Computed values

Calculations on an O atom (bonded to 1 Ga and 2 Zn; 3.39 Å from the defect) at an O vacancy holding one H (charge +1; as H on metal; the missing O was bonded to 2 Ga and 1 Zn; nearest metals Ga at 1.8 Å, Ga at 1.9 Å, Zn at 2.6 Å, Zn at 3.0 Å and Zn at 3.2 Å) in InGaZnO$_4$ in a low-density amorphous state at 5.24 g/cm³ with r2SCAN (remark: not checked against measurements; a learned potential made the glass; without the cell's charged background, about 0.2 eV higher per unit of positive charge; with the core hole its sign may differ) yield an initial-state contribution to the O 1s binding energy shift from the average over O atoms in the defect-free film of -0.59 eV and an O 1s BE shift (initial state only, same atom, defective minus pristine) of -0.03 eV.
Calculations on a defect pair of a Ge-on-Si substitution and a P-on-Si substitution in α-quartz silicon dioxide (P3$_2$21, no. 154) (charge +1, atom: Ge with 4 O at 1.72 to 1.80 Å, part of the defect) with r2SCAN yield a ground-state q$_{Bader}$(Ge) of 2.59 e.